DFT results

a-InGaZnO₄ cooled at a rate of 3 × 10¹² K/s, O atom (bonded to 1 Ga and 2 Zn at 1.82 to 1.94 Å), no defects, quench #7 / DFT (r2SCAN) (remark: such values missed their lab check; a learned potential made the glass) / quadrupole coupling C_Q of ¹⁷O: 5.34 MHz / field-gradient asymmetry η: 0.49
α-cristobalite SiO₂(101) slab terminated by 4.9 single Si–OH groups per nm² of surface, etch step (*O)3SiF + HCl(g) + H2O(g) → (*O)2SiClF + *OH + H2O(g) (HCl breaking the Si-O back bond, with H2O as the proton's relay), 1.63 nm² slab model / r²SCAN+rVV10 (remark: a lower adsorbed state, with the proton already passed, may exist) / zero-point correction to the activation barrier (from the adsorbed state): 0.04 eV